Computed values

Crystal  Case  Method  Magnetic moment within the Mo's atomic spheres (at 14.31 fs) [μB]  Magnetic moment within the Mo's atomic spheres (at 26.78 fs) [μB]  Magnetic moment within the Mo's atomic spheres (at 43.57 fs) [μB]  Magnetic moment within the Mo's atomic spheres (at 62.48 fs) [μB]  Magnetic moment within the Mo's atomic spheres (at 82.1 fs) [μB]  Magnetic moment within the Mo's atomic spheres (at 108.25 fs) [μB]
molybdenum (110) (clean starting surface, added fluorine coverage 1.2 nm⁻²)  recoil ejection of Mo from the surface, kick along the outward normal to Mo, 10 Mo-Mo and 1 Mo-F bonds to the surface, 1.48 Å below the highest atom, 0.84 nm² cell at 0 K, one trajectory at 8.21 eV recoil  r2SCAN molecular dynamics  0.00  2.25  3.26  3.88  4.17  4.35